Compound; Space group; Case; Method; Remark; Result
unmodified (001) face of monoclinic-phase WO₃; -; ligand transfer O* + SO2Cl2 → O-SO2Cl* + Cl*, which hands Cl to a top W atom (originally bonded to 5 O), 1.08 nm² cell; r2SCAN+rVV10; -; "chlorine-tungsten distance in the transition-state geometry, for the bond that forms 2.61 angstrom; sulfur-oxygen distance in the transition-state geometry, for the bond that forms 1.93 angstrom; interatomic S-Cl distance in the activated complex (bond cleaved by the reaction) 2.78 angstrom; lower bound on the imaginary-mode wavenumber of the transition state 184 cm⁻¹"
O vacancy plus H close to the interface between Al₂O₃ and the (110) face of In₀.₅Ga₀.₅As; -; 0.3 Å into the amorphous Al2O3 from interface 1, the upper (110) face of In0.5Ga0.5As against Al2O3; hybrid DFT (HSE06); "one site in one model; includes a wider rearrangement of the stack; the passivant doesn't stay bonded at the defect; its depth differs with its charge; not checked against measurements"; "binding energy of H in the p-type limit (EF at the In₀.₅Ga₀.₅As VBM, free-atom reference, positive if bound) 2.94 eV; H binding energy relative to the gas-phase atom (positive when bound, EF midway between the VBM and CBM of In₀.₅Ga₀.₅As) 2.68 eV; energy cost of removing the bound H as a free atom with EF at the conduction band edge of In₀.₅Ga₀.₅As 2.42 eV"
2×1-reconstructed Si(100) slab with both atoms of every dimer singly F-terminated; -; "Si atom (in SiH2; bonded to 2 H, and to F and Si of the surface) of reacted Si2H6 (split into H4Si (with no bond to the surface) and FH2Si (with F from the slab, on Si)), coverage 0.85 per nm²"; r2SCAN+rVV10; other products may be lower; "Si-H bond distance 1.48 angstrom; r(Si_ads–F_surf) 1.61 angstrom; silicon–silicon bond length to the surface 2.35 angstrom; vertical offset Δz from the highest non-H atom of the pre-adsorption surface 0.6 angstrom"
amorphous GeSe2; -; reaction Se-Se + HBr → Se-Br + H-Se of one molecule with one Se-Se bond, at one 2.41 Å bond picked for a low transition state, with the attacked Se bonded to 1 Ge and 1 Se, and the leaving Se to 1 Ge and 1 Se at an angle of 86° to the bond; transition-state theory on r2SCAN+rVV10; "not checked against measurements; a learned potential made the glass; no tunnelling or back reaction"; "log₁₀(k0/s⁻¹) at 25 °C, with the zero-point term absorbed into the prefactor k0 12.5; log10 of the first-order rate constant in s⁻¹ at 400 °C for a molecule adjacent to the bond 4.7; log10 of the reaction rate per bond in s⁻¹ at 400 °C, in equilibrium with the gas at 1 bar -0.5; log₁₀(k0/s⁻¹) at 400 °C, with the zero-point term absorbed into the prefactor k0 12.7; log10 of the first-order rate constant in s⁻¹ at 900 °C for a molecule adjacent to the bond 8.2; log10 of the reaction rate per bond in s⁻¹ at 900 °C, in equilibrium with the gas at 1 bar 2.2"
the gas-phase silylation Sc(Me-amd)3 + SiH4 → Sc(Me-amd)2(SiH3) + HMe-amd; -; HMe-amd: N,N'-dimethylacetamidine, Me-amd: N,N'-dimethylacetamidinate; ωB97M-V//ωB97X-D3(BJ); -; "ratio of the Eckart tunneling-corrected to the uncorrected rate constant for the highest TS at 100 °C 1; ratio of the Eckart tunneling-corrected to the uncorrected rate constant for the highest TS at 200 °C 1; ratio of the Eckart tunneling-corrected to the uncorrected rate constant for the highest TS at 300 °C 1; ratio of the Eckart tunneling-corrected to the uncorrected rate constant for the highest TS at 400 °C 1"
all-amorphous HfO₂-on-Al₂O₃ stack; -; "Hf atom (bonded to 7 O at 1.99 to 2.50 Å; 2.9 Å from the defect's centre; 1.0 Å into the amorphous HfO2 from the interface) at interstitial H (charge +1; 0.6 Å into the amorphous HfO2 from the interface) in a stack"; r2SCAN ΔSCF on HSE06 geometries; "atoms' shifts narrowly missed their lab check; one small model of the interface; includes a wider rearrangement of the stack; the frozen core made Hf's shifts 21% too large in test molecules"; defect-induced shift in the Hf 4f binding energy of the same atom 0.22 eV
a-InGaO (In:Ga = 1:1); -; "O vacancy holding one H (charge 0; as H on metal; the missing O was bonded to 1 In and 2 Ga; nearest metals In at 2.1 Å, Ga at 2.1 Å, Ga at 2.2 Å, Ga at 3.1 Å and In at 3.4 Å)"; hybrid DFT (HSE06); "not checked against measurements; a learned potential made the glass; a separate and much higher structure than the next lower charge's"; energy above the average of the two neighbouring charge states (positive values indicate a form that is never stable) 2.02 eV
the reaction Al(CH3)Cl* → AlCl* + CH3* on Al-terminated Ni2Al3(10-11); -; -; RPBE//rev-vdW-DF2; the barrier may be too low, as DFT didn't follow the whole path; activation barrier relative to the adsorbed reactant 0.44 eV
F on O's site in amorphous Ga-Zn oxide (Ga:Zn = 2:1); -; at an O site originally bonded to Ga at 1.84 Å, Ga at 1.88 Å, Zn at 1.96 Å; DD-PBE0; "a learned potential made the glass; not checked against measurements; one site in one model; one of its charges may have a lower form; includes a lasting rearrangement of the glass"; (1-/1+) CTL below the CBM 0.04 eV
tungsten disilicide (WSi₂); I4/mmm; diffusion of interstitial Cd; optB86b-vdW on r2SCAN geometries; "not checked against measurements; may not be converged with the cell's size; a lower, disordered structure isn't counted"; dissolution energy of Cd at the rate-limiting saddle point (reference: bulk cadmium) 8.88 eV
Ga₂O₃ (amorphous); -; "Ga atom (with a share of the trapped electrons; neighbours O at 1.87, 1.91 and 1.91 Å; nearest metal Ga at 2.49 Å; 1.65 Å from the defect) at an O vacancy holding one H (charge -1; as H on metal; the missing O was bonded to 3 Ga; nearest metals Ga at 1.4 Å, Ga at 1.7 Å, Ga at 2.1 Å, Ga at 3.1 Å and Ga at 3.5 Å)"; DFT (r2SCAN); "such values missed their lab check; a learned potential made the glass; metals trap two of the electrons"; "NQCC C_Q for Ga-71 -11.5 MHz; EFG asymmetry parameter η 0.26"
amorphous Ga-Zn oxide (Ga:Zn = 1:1); -; "Zn atom (bonded to 4 O; 3.16 Å from the defect) at interstitial H (charge -1; as a hydroxyl; nearest metals Zn at 2.2 Å, Zn at 2.3 Å, Zn at 2.4 Å, Zn at 2.5 Å and Zn at 2.8 Å)"; HSE06 on r2SCAN geometries; "such values missed their lab check; a learned potential made the glass; metals trap two of the electrons; includes a lasting rearrangement of the glass"; QCC C_Q for Zn-67 -33.6 MHz
complex of one oxygen vacancy and 2 fluorine atoms near the interface of orthorhombic-phase Hf₀.₅Zr₀.₅O₂(100) on amorphous Al₂O₃; -; 0.0 Å into the amorphous Al2O3 from interface 1; hybrid DFT (HSE06); "one site in one model; a lower structure may be missing; not checked against measurements"; binding energy (positive if bound) relative to 2 separate atoms of interstitial F 6.0 Å into the orthorhombic Hf0.5Zr0.5O2 (Fermi level at mid-gap of orthorhombic Hf0.5Zr0.5O2) 4.30 eV
Mg at the Σ11 (113)[11̄0] STGB of Rh (fcc); -; substituting for Rh, 1.19 solute atoms per nm²; r2SCAN + Landauer transport; "this method missed its lab check on pure metals' clean boundaries; may not be converged"; "ΔγGB (specific resistance change from the clean GB) 0.066 fΩ m²; resistance-area product 0.261 fΩ m²; average electron reflection coefficient 38.1 %; Landauer conductance per unit cross-sectional area 1.462 ×10¹⁵ S/m²"
amorphous InGaZnO4 of low density (4.75 g/cm³); -; "O vacancy with one H 3.6 Å away (charge 0; as H on metal; the missing O was bonded to 1 In, 2 Ga and 1 Zn; the metals nearest to the vacant site are Ga at 1.8 Å, Zn at 2.7 Å, Ga at 3.0 Å, Ga at 3.4 Å and Ga at 3.7 Å)"; hybrid DFT (HSE06); "not checked against measurements; a learned potential made the glass"; energy above the average of the two neighbouring charge states (positive values indicate a form that is never stable) 1.44 eV
reaction [Co(C₆H₅N₃)(H₂O)₅]³⁺ ⇌ [Co(C₆H₅N₃)(OH)(H₂O)₄]²⁺ + H⁺ in aqueous solution; -; ligand, in any protonation state: benzotriazole; ωB97M-V/SMD//B3LYP-D4 with 12 explicit outer waters; "this method missed its lab check; the method's mean absolute error on like measurements is 1.6 log units"; "−log Ka at 25 °C 0.6; standard reaction Gibbs energy at 25 °C 3.3 kJ/mol"
diamond-cubic germanium; -; point defect Pd_Ge, at the measured lattice, charge 0, atom: Ge with 1 Pd at 2.41 Å and 3 Ge at 2.45 to 2.48 Å, 2.4 Å from the defect; HSE06 ΔSCF on r2SCAN geometries; "such values missed their lab check; the ground state's spin is unsure; one k-point can split like atoms by about 0.3 eV; less sure, as charge may have moved towards the hole"; Ge 2p core-level shift relative to the perfect crystal -0.08 eV
Ir(111) surface with a 1/4 ML (2×2) oxygen overlayer in fcc hollow sites; -; "surface Ir atom (bonded to 9 Ir, and to N of the adsorbate; 1.1 Å below the adsorbate-free surface's top heavy atom) beside reacted SiH3(NMe2) (split into C2H7NSi (on Ir and O), H (on Ir) and OH (with O from the slab, with no bond to the surface)), coverage 0.98 per nm²"; PBEsol ΔSCF on r2SCAN+rVV10 geometries; "its lab check passed, but had no case like this; other products may be lower"; "Ir 4f7/2 binding energy (referenced to the Fermi level, calibrated to one measured line) 60.76 eV; ΔBE(Ir 4f7/2) vs. the substrate peak -0.05 eV"
(101) surface of α-cristobalite SiO₂ with a single-silanol density of 4.9 nm⁻²; -; "etch step (*CH2)2(*O)SiF + H2O(g) → (*CH2)2SiF(OH) + *OH (H2O breaking the Si-O back bond; CH2 in place of two of the site's O neighbours), 1.63 nm² cell"; r2SCAN+rVV10; charges from the smooth valence density; "net atomic charge of the reacting Si in the TS from Bader analysis 3.01 e; net atomic charge of the reacting H in the TS from Bader analysis 0.66 e"
bare W(110); -; "band of the bend of CH bonded to two C and two W (mixed with the bend of CH bonded to two C and W; C-C stretch of CH bonded to two C and W; the 3rd highest in wavenumber of 5 such; 2 modes per cell) at the reacting site after the step RuCp2 → Ru(C5H5)* + C5H5*, 1.1 nm² cell"; rev-vdW-DF2; "such values missed their lab check in r2SCAN+rVV10; the product may have lower forms"; harmonic vibrational frequency (intensity-weighted average) 876 cm⁻¹
ordered Hf₀.₅Zr₀.₅O₂; Pc; La_Hf–C_O complex, an ordered alloy, in its lowest form at each charge; DD-r2SCAN; not checked against measurements; "charge-state -1 relaxation volume, Fermi level pinned to the valence band edge 17.1 Å3; ΔV_rel (q = -1, EF = EC) 15.0 Å3; strain derivative of the defect formation energy, dE_f/dε, for biaxial tension in the (001) plane, q = -1, EF at the VBM -218 meV/%; strain coefficient of the formation energy for uniaxial stress along [100], tension positive, charge state q = -1, EF = VBM -91 meV/%"
t-phase HfO₂ (space group P42/nmc) with 12.5 cation% Al and 6.25 cation% W; -; stress-free, one quasi-random Hf26Al4W2O64 cell; r2SCAN+rVV10; "not checked against measurements; the tetragonal cell is distorted, and is tetragonal only on average"; "shortest edge length of the pseudo-cubic unit cell 5.004 angstrom; intermediate pseudocubic lattice parameter 5.025 angstrom; longest edge of the pseudocubic cell 5.196 angstrom"
the gas-phase dissociative electron attachment e⁻ + Cr(CO)5(NCMe) → Cr(CO)5⁻ + MeCN; -; NCMe: acetonitrile; PBE0-D3(BJ)//ωB97X-D3(BJ); not checked against measurements; reaction threshold energy from thermochemistry at 0 K -0.88 eV
Bi_2/1T-SnS₂ (monolayer); -; lowest form found, unreacted with the surface; DFT (PBEsol); "the same calculation in r2SCAN+rVV10 missed its lab check; the intact adatom is only metastable"; "Eb/n relative to isolated adatoms (positive = attractive) 0.49 eV; detachment energy of one atom to an isolated adatom 0.97 eV"
ceria (CeO2); -; Mn on Ce's site; DD-RSH-CAM; -; "minimum Mn–O interatomic distance in charge state -3 2.33 angstrom; Mn displacement from the ideal lattice site, charge state -3 0.12 angstrom"
bixbyite In2O3; Ia-3; C on O's site next to interstitial H, net spin 0 μB at charge +3 and 1 μB at charge +2, in a metastable form at charge +3; HISS; "it has rearranged away from the named sites; one charge is never the lowest (negative U); this method missed its lab check"; "(2+/3+) CTL above the VBM 1.83 eV; (2+/3+) CTL below the CBM 1.72 eV"
bare Ru(0001); -; "surface Ru atom (bonded to 9 Ru, and to C and Co of the adsorbate; level with the adsorbate-free surface's top heavy atom) beside intact adsorbed Co(CO)3(NO), coverage 0.99 per nm²"; RPBE ΔSCF on r2SCAN+rVV10 geometries; "its lab check passed, but had no case like this; partly dissociated, with a bond stretched by over 18%"; "Ru 3d5/2 binding energy (referenced to the Fermi level, calibrated to one measured line) 279.72 eV; ΔBE(Ru 3d5/2) vs. the substrate peak -0.28 eV"
a-Al₂O₃ with OH coverage of 7.2 nm⁻²; -; W atom (bonded to 4 N, and to O of the surface) of intact adsorbed W(NtBu)2(NMe2)2, coverage 0.45 per nm²; HSE06 ΔSCF on r2SCAN+rVV10 geometries; "not checked against measurements; one small patch, and a learned potential made the glass; the surface is metastable, as it has a lower form; at best metastable, as a reacted form is lower; less sure for a transition metal in a compound"; core-level W 4f7/2 binding-energy shift (relative to W bonded to 4 N in gaseous W(NtBu)2(NMe2)2) 0.50 eV
ordered Ga₀.₇₅Al₀.₂₅P; P4̄3m; point defect Hf_Ga, an ordered alloy; DD-RSH-CAM; "a further charge may be stable; this method missed its lab check"; "maximum stable charge state 1 e; lowest stable charge state 0.00 e"
gaseous NiHBr; -; name: bromohydridonickel; G0W0@ωB97X-D3(BJ)//ωB97X-D3(BJ); not checked against measurements; "ionisation energy of occupied level 7, counted from the highest, degenerate levels grouped 12.2 eV; ionisation energy of occupied level 8, counted from the highest, degenerate levels grouped 13.0 eV; ionisation energy of occupied level 9, counted from the highest, degenerate levels grouped 13.5 eV; ionisation energy of occupied level 10, counted from the highest, degenerate levels grouped 13.7 eV; ionisation energy of occupied level 11, counted from the highest, degenerate levels grouped 14.4 eV; ionisation energy of occupied level 12, counted from the highest, degenerate levels grouped 14.7 eV"
the reaction AlH(CH3)2* → AlH(CH3)* + CH3* on Al/Ir-terminated IrAl(110) precovered with 15.6 Ir per nm²; -; 1.02 nm² cell; harmonic transition-state theory on rev-vdW-DF2; "this method missed its lab check on clean surfaces' barriers; further bonds break past the saddle"; log10 of the reactive uptake coefficient per gas-surface collision at T = 300 °C 0.0
boron nitride (BN); F4̄3m; point defect Ni_B, net spin 3 μB at charge 0 and 2 μB at charge -1; DD-r2SCAN; -; "total mass-weighted distortion ΔQ (0/-1) 0.74 amu^½ Å; largest atomic displacement between the 0 and -1 charge states 0.09 angstrom"